Computed values

## aqueous cleavage of the Si-O bond of Si(OH)3-OB(OH)3⁻ (a cluster model of borosilicate glass) by HF2⁻ with NH4⁺, 3 extra explicit H2O, [preassociated etchant] = 1 M, associative mechanism
r2SCAN-D4/SMD//B3LYP-D4 results
remark: this method missed its lab check; the change with temperature is unreliable
log10 of the Eyring rate per bond in s⁻¹ (80 °C, 1 mol/L of preassociated etchant): 5.8

## aqueous cleavage of the B-O bond of [B(OH)F2-OSiH3]⁻ (a cluster model of borosilicate glass) by HF with H3O⁺, 3 additional explicit waters, 1 M preassociated etchant, dissociative mechanism
DLPNO-CCSD(T)/CBS//B3LYP-D4 plus ωB97M-V/SMD solvation results
remark: this method missed its lab check; the change with temperature is unreliable
log10 of the Eyring rate per bond in s⁻¹ (80 °C, 1 mol/L of preassociated etchant): 5.3

## aqueous cleavage of the Si-N bond of the silicon oxynitride cluster model Si(OSiH3)3-NHSiH3 by HF with HCl, 3 extra explicit H2O, [preassociated etchant] = 1 M, associative mechanism
r2SCAN-D4/SMD//B3LYP-D4 results
remark: this method missed its lab check; the change with temperature is unreliable; ωB97M-V's Si-N barriers are far below those from measured etch rates
log10 of the Eyring rate per bond in s⁻¹ (80 °C, 1 mol/L of preassociated etchant): 5.4

## Ge–Ge oxidation by H2O2(aq) in the Ge(OH)2F-GeH3 cluster model of Ge, explicit solvation by 3 extra waters, 1 molar etchant, oxidation in more than one elementary step
r2SCAN-D4/SMD//B3LYP-D4 results
remark: this method missed its lab check; the change with temperature is unreliable; ωB97M-V's barriers for Ge and SiGe are far above those from measured etch rates
log10 of the Eyring rate per bond in s⁻¹ (80 °C, 1 mol/L of etchant): 2.3

## the aqueous cleavage of the Si-N bond of Si(OSiH3)(NH2)2-NHSiH3 (a cluster model of silicon oxynitride) by HF2⁻ with NH4⁺, 3 further explicit waters, etchant at 1 mol/L, its parts already together, associative path
LC-ωPBE-D3(BJ)/SMD//B3LYP-D4 results
remark: this method missed its lab check; the change with temperature is unreliable; probably overstates the barrier, as another protonated group would leave first; another path, with a much lower barrier, may be taken instead; ωB97M-V's Si-N barriers are far below those from measured etch rates
log10 of the Eyring rate per bond in s⁻¹ (80 °C, 1 mol/L of preassociated etchant): 3.5

## aqueous H3O⁺-assisted H2O2 oxidation of the Si-Si bond of SiH(SiH3)2-SiH3, a cluster model for silicon, microsolvated by 3 additional waters, 1 M etchant with its components preassociated, oxidation in a single step
ωB97M-V/C-PCM//B3LYP-D4 results
remark: this method missed its lab check; another saddle is lower in this method
log10 of the Eyring rate per bond in s⁻¹ (25 °C, 1 mol/L of preassociated etchant): -13.0

## Sn-O bond-breaking step in wet etching of a tin-oxo resist by aqueous HF (cluster model Sn(CH3)(OH)2-OSn(OH)2CH3), 3 additional explicit water molecules, 1 M etchant, pathway in which the metal first binds the incoming group
r2SCAN-D4/SMD//B3LYP-D4 results
remark: this method missed its lab check; the change with temperature is unreliable; the metal has fewer neighbors than in many solids, so may react far more easily than its film; the metal may hold too few waters; ωB97M-V's barriers on metals are below measured ones; forms with a further bridge, which can be much lower, were left out
log10 of the Eyring rate per bond in s⁻¹ (80 °C, 1 mol/L of etchant): 9.0

## aqueous oxidation of the Si-Ge bond of Si(OH)-Ge at a corner of a ten-atom cage cut from silicon and capped with H, as on a (111) face, with Si elsewhere (a cluster model of SiGe) by peracetic acid, explicit solvation by 3 extra waters, 1 molar etchant, oxidation in more than one elementary step
PBE0-D3(BJ)/SMD//B3LYP-D4 results
remark: this method missed its lab check; the change with temperature is unreliable; ωB97M-V's barriers for Ge and SiGe are far above those from measured etch rates
log10 of the Eyring rate per bond in s⁻¹ (80 °C, 1 mol/L of etchant): -0.8